Computed values

Q: What does r2SCAN+rVV10 give for the hydroxylated (-111) surface of monoclinic HfO₂ (2.3 μ1-OH and 2.3 bridging OH per nm²) with 3.1 HF per nm² adsorbed (1.31 nm² cell) (remark: from a provisional projection)?
A: The bond-averaged H-O ICOHP for added H atoms with O coordination number 1 is -8.98 eV and the avg. H-O bond order from ICOBI, added H on 1 O is 0.71.

Q: What does r2SCAN+rVV10 give for rearranged fluorinated wurtzite ZnO(10-10) with surface F, after HF adsorption to a coverage of 3.0 nm⁻² (1.34 nm² cell) (remark: a rebuilt layer, which a real surface needn't reach; from a provisional projection)?
A: The bond-averaged H-O ICOHP for added H atoms with O coordination number 1 is -9.42 eV and the avg. H-O bond order from ICOBI, added H on 1 O is 0.77.